Calculated properties

SrAuSb (strontium gold antimonide) (P-6m2, hexagonal), +1.6% strain along [11-20], no Poisson relaxation | PBEsol | density of states within about 0.2 eV of the Fermi level: 0.180 states/eV per atom | energy relative to the unstrained cell: 2.621 meV/atom | uniaxial stress, positive in tension: 1.988 GPa
RbAu2PSe4 (I222, orthorhombic) | HISS+SOC | lowest optical phonon at the zone centre (negative if imaginary): 18.72 cm⁻¹
Co2ZrGe2 (I4/mmm) | LDA (remark: without LO-TO splitting) | top optical phonon: 345 cm-1
BN (Fmm2, orthorhombic) | vdW-DF3-opt2 | calculated band gap: 3.31 eV; vs measured: BN (h-BN, P63/mmc): band gap = 6.1 eV
Cs2ThBr2Cl3I (Fmm2, orthorhombic) | r2SCAN+D3(BJ) | energy of formation: -2.34 eV/atom
In4HgSeTe2 (P2/m, monoclinic) | HSE06 | shear modulus (Hill average): 11.45 GPa | Young's modulus (Hill average): 31.29 GPa | Poisson's ratio (Hill average): 0.366 | longitudinal speed of sound in a polycrystal: 2.732 km/s | transverse speed of sound in a polycrystal: 1.255 km/s | elastic Debye temperature: 138.0 K
Mg2Cd4S3Se3 (P3m1, trigonal), 4.5 GPa | SevenNet-0 (machine-learned potential) | volume: 25.0 Å³/atom
Au-In compound Au3In (Pmmn, orthorhombic), +0.75% biaxial strain parallel to (001) | PBEsol (remark: without LO-TO splitting) | top optical phonon: 154 cm-1
MgZrIrMn (F-43m) | HSE06 | energy of formation: -0.51 eV/atom
CsNa2BN2 (I4/mmm, tetragonal) | PBEsol+D3(BJ) | shear modulus (Hill average): 24.32 GPa | Young's modulus (Hill average): 63.06 GPa | elastic constant C11: 90.03 GPa | elastic constant C12: 32.35 GPa | elastic constant C13: 36.09 GPa
Sr-Pd-Ag compound SrPdAg4 (P-6m2, hexagonal), -1% biaxial strain parallel to (10-10) | PET-OMAD-S (machine-learned potential) (remark: without LO-TO splitting) | top optical phonon: 218 cm-1
Nb2O2IBr3 (P1, triclinic), uniaxial [010] strain of +3% | r2SCAN+D3(BJ) | volume: 24.3 Å³/atom
ordered Mg0.4Cd0.6Te (R3m, rhombohedral) | PBEsol | volume: 33.8 Å³/atom
Sc2Ru3Sn (P-3m1) | HISS+SOC | calculated band gap: 0.00 eV
Ta3NbAs4S4 (Pm, monoclinic) | PBEsol | density of states within about 0.4 eV of the Fermi level: 0.587 states/eV per atom | shear modulus (Hill average): 50.81 GPa | Young's modulus (Hill average): 136.0 GPa | Poisson's ratio (Hill average): 0.338 | longitudinal speed of sound in a polycrystal: 4.960 km/s | transverse speed of sound in a polycrystal: 2.454 km/s
Ca-Ta-Ir-Al compound CaTaIr2Al (I-4m2, tetragonal) | r²SCAN | density of states within about 0.2 eV of the Fermi level: 0.607 states/eV per atom | Drude plasma energy (mean over directions): 3.655 eV | Drude plasma energy (in the basal plane): 3.524 eV | Drude plasma energy (along c): 3.904 eV | resistivity times mean free path, ρλ (mean over directions): 14.40 10⁻¹⁶ Ω m² | resistivity times mean free path, ρλ (in the basal plane): 15.38 10⁻¹⁶ Ω m²